First-principles data

At the DFT (r2SCAN) level, Nd2MgTiO6(10-14) in R-3 (remark: 4f levels left out) shows a VBM depth below vacuum of 6.30 eV.

At the VASP (PBEsol with hybrid band edges) level, GaP grown in a hydrogen ambient (10^−1.5 bar, 725 °C, anion share 0) with Be at a doping level of 10^16.4 cm⁻³ and given a post-growth anneal at 375 °C (remark: an upper limit) shows a log10(compensating charge concentration [cm^-3]) of 12.

At the DFT-PBE level, CuSe2 in Pnnm shows a crystal density of 6.13 g cm⁻³, an energy relative to competing phases of 2 meV atom⁻¹, a crystal binding energy relative to isolated atoms of 3.01 eV/atom and an electronic density of states at the Fermi level N(E_F) of 0.51 per eV per atom.

At the hybrid DFT (HSE06) level, Re2TeSe3 in P-1 shows a computed E_g of 1.38 eV.

At the DFT (r2SCAN) level, Ag3HgZn in P3m1 shows a volume of 17.8 A^3/atom.

According to DFT-PBE, the (110) surface of VTc in Pm-3m has an electron work function of 4.65 eV.

At the DFT-PBE level, KRh2As2 in I4/mmm shows a magnetization M of 0.00 μB per atom.

At the DFT (r2SCAN) level, PaAl4 in Imma shows a crystal density of 5.96 g cm⁻³, an energy relative to competing phases of -1 meV atom⁻¹, a crystal binding energy relative to isolated atoms of 4.37 eV/atom and an electronic density of states at the Fermi level N(E_F) of 0.93 per eV per atom.

At the r²SCAN+rVV10 level, MgCd3Cl8 in P-3m1 shows a computed E_g (direct) of 4.36 eV.

At the r²SCAN+rVV10 level, KAlSbH(11-20) in P3m1 shows a surface energy σ of 0.62 J m-2.

According to r²SCAN+rVV10, Ba2Be3O5 in P321 has a magnetization M of 0.00 μB per atom.

At the VASP (PBE, k-mesh) level, NV⁻ in 3C-SiC with cap Sn+Ge and back C at (−2, −2, +0.5)% strain shows a zero-phonon line (ZPL) of 0.9761 eV, an inverse radiative decay rate of 107 ns and a Stark dipole Δμ_z of 1.14 D.

According to DFT (r2SCAN), Ba2Y2Pd3Au in Pmm2 has a crystal density of 7.32 g cm⁻³, an energy relative to competing phases of 71 meV atom⁻¹, a crystal binding energy relative to isolated atoms of 4.24 eV/atom and an electronic density of states at the Fermi level N(E_F) of 0.55 per eV per atom.

According to RPBE, the (001) surface of Ni5GeTe2 in I4/mmm has a RPBE adsorption energy of O of 2.52 eV, an OOH adsorption energy (RPBE) of 4.51 eV and an E_ads(O) − E_ads(OOH) (RPBE) of -1.99 eV.

At the r²SCAN+rVV10 level, HgCd2F6 in Immm shows a DOS effective mass of electrons m_de of 0.39 m₀, an electron effective mass in the lightest direction of 0.39 m₀, a m*_e along the heaviest axis of 0.40 m₀, an energy separation to the next conduction band at the CBM of 4.28 eV, a m*_DOS,h of 8.74 m₀ and a lowest hole effective mass in any crystal direction of 2.68 m₀.

At the HSE06, with the vacuum from r²SCAN level, CoAuO2(10-10) in P6_3/mmc (against: TiO2) shows an ionization energy I from DFT-HSE06 of 5.69 eV and a depth of the HSE06 conduction band minimum below the vacuum level of 4.23 eV.